Calculated properties

| Compound | Symmetry | Case | Method | Remark | Result | lab value |
|---|---|---|---|---|---|---|
| gas-phase reaction HfMe4 + H2S → HfMe3(SH) + CH4 | - | - | ωB97M(2)//PBE0-D3(BJ) | not checked against measurements; a structure keeps a stray imaginary mode | ΔH_rxn at 298 K -142.5 kJ mol⁻¹ | - |
| TaCl5 adsorbate on a clean CoSi2(111) substrate ending in a Si/Co/Si trilayer | - | non-dissociative adsorption, θ = 0.91 nm⁻² | vdW-DF2 | at best metastable, as a reacted form is lower in r2SCAN+rVV10 | shortest bond from adsorbate Ta to surface Co 2.65 Å | - |
| N occupying the oxygen site in amorphous 2:3:1 In-Ga-Zn oxide | - | O site with d(O–Ga) = 1.98 Å and d(O–In) = 2.14, 2.20, 2.28 Å in the defect-free cell, εF at CBM, μ = ½E(N2) and ½E(O2) | HSE06 | a learned potential made the glass; not checked against measurements, and a related check on crystals missed; one site in one model | E_form, charge state +1 5.22 eV; E_form, charge state -1 3.57 eV | - |
| PtSi (platinum silicide) | Pnma | (102) surface, outer planes as cut: Si/Pt/Si2/Pt at depths of 0.0/0.1/0.4/0.7 Å, axes: 5.7 × 3.6 × 6.0 Å | rev-vdW-DF2 | not checked against measurements | work function 4.95 eV | PtSi (Pnma): work function = 4.97 eV |
| dissociative ionization of gaseous C2F5 to CF3⁺ + CF2 + 2e⁻ by electron impact | - | parent molecule: pentafluoroethyl radical | B2GP-PLYP-D3(BJ)//ωB97X-D3(BJ) | not checked against measurements | thermodynamic threshold energy at 0 K 11.49 eV | - |
| GaAs (gallium arsenide) | F-43m | ordered alloy with yttrium at a site fraction x = 1/8 on the gallium sublattice, cell formula Ga7YAs8, SG F-43m, charge 0, tensile axis [111], other σij = 0 | r2SCAN | - | stored elastic energy at 13.8% elongation 106.4 meV per atom; stored elastic energy at 15% elongation 120.2 meV per atom | - |
| dissociative attachment process e + SiF(NH2)2 → F⁻ + Si(NH2)2 in the gas phase | - | - | PBE0-D3(BJ)//ωB97X-D3(BJ) | not checked against measurements | thermodynamic threshold energy at 0 K 1.34 eV | - |
| a shorted capacitor of wurtzite Al0.67Sc0.33N (0001) between Mo(110) electrodes | - | 8 cation planes thick, ordered alloy with zigzag chains of the rarer cation, bcc Mo strained to fit the film, abrupt single-domain model, with 1 N added for each outermost cation at its top interface, polarized away from the top interface | LDA on r2SCAN+rVV10 geometries | the same calculation in HSE06 missed its lab check; an electrode reconstructed | Φn (P pointing away from the interface) 1.76 eV; electron Schottky barrier height with polarization pointing toward the interface 1.00 eV; p-type Schottky barrier with polarisation pointing away from the interface 0.86 eV; depth of the valence-band maximum below the electrode Fermi level (P toward the interface) 1.62 eV | - |
| AlB2-type B2Y | P6/mmm | cell and coordinates from the r²SCAN meta-GGA | r2SCAN+SOC | - | G/A (ballistic) across (0001) 0.532 ×10¹⁵ S/m²; G/A (ballistic) across (10-10) 0.648 ×10¹⁵ S/m²; G/A (ballistic) across (11-20) 0.645 ×10¹⁵ S/m²; G/A (ballistic) across (10-11) 0.616 ×10¹⁵ S/m² | - |
| ZrO2 in the tetragonal P42/nmc structure with Ta replacing 3.12% of the cations and N replacing 1.56% of the anions | - | no applied stress, one SQS realization with cell contents Zr31TaO63N | LDA | the same calculation in r2SCAN+rVV10 missed its lab check | relative energy with respect to the ferroelectric Pca2_1 phase 14.1 meV per formula unit | - |
| Si2N2O | Cmc21 | Cr on Si's site, in its lowest form at each charge | r2SCAN | the supercell may bias an open shell's anisotropy; not checked against measurements | lowest of the three principal elastic dipole components, charge -1, Fermi level pinned to the VBM (positive = lattice dilation) 5.6 eV; elastic dipole P_mid (intermediate eigenvalue, positive for outward expansion of the crystal), charge -1, EF = VBM 8.3 eV; P1 in the -1 charge state for EF = Ev (elastic dipole principal values ordered P1 ≥ P2 ≥ P3, positive for dilatation of the crystal) 15.8 eV | - |
| (3-dimethylaminopropyl)dimethylindium adsorbed on α-cristobalite SiO2(101) with 4.9 single silanols per nm² | - | coverage 0.61 per nm², intact | r2SCAN+rVV10 | - | closest-contact distance between adsorbate C and surface H atoms not bonded to each other 2.27 Å; largest In-N bond length change, adsorbed minus free molecule -0.022 Å; largest In-C bond length change, adsorbed minus free molecule 0.020 Å | - |
| 3C-CSi | F-43m | Fe at an interstitial site (Fe_{i}), neutral defect with 2 unpaired electrons | r2SCAN | - | dNN(Fe–C) 1.86 Å; spring constant for stretching between iron and the closest carbon atom 14.6 eV/Å²; Fe–C distance (2nd to 4th nearest C atoms) 2.04 Å; radial force constant kr between Fe and each of the 2nd to 4th closest neighbouring C atoms 10.9 eV/Å²; radial distance R of the 3 nearest Si atoms from Fe 2.24 Å; k_stretch(Fe–Si) for the 3 nearest Si atoms 7.6 eV/Å² | - |
| otherwise hydrogen-covered silicon (001)-(2×1) surface | - | reaction SiH2I2(g) → SiH2I* + I* (dissociative adsorption) at the two atoms of one dimer (bare Si and bare Si), in-plane supercell area 2.36 nm² | rev-vdW-DF2//r2SCAN+rVV10 | not checked against measurements | E_ads before reaction (negative = bound) -0.65 eV; energy of reaction, from isolated reactants to product -2.59 eV | - |
| uncoated TiN(100) substrate | - | ordered monolayer of the alkyne C10H18 (R-C≡CH → RCC* + ½ H2, R = octyl), surface density 3.2 molecules per nm², 2 in each cell | rev-vdW-DF2 | - | number of gauche torsions along the tails, Ng 0 per cell; mean molecule–substrate bond count 1 per molecule; mean bond length between adsorbate C and surface Ti 2.08 Å | - |
| gas-phase reaction e + WCl3Br → WCl3 + Br⁺ + 2e | - | - | CCSD(T)//ωB97X-D3(BJ) | not checked against measurements | thermodynamic threshold energy at 0 K 14.80 eV | - |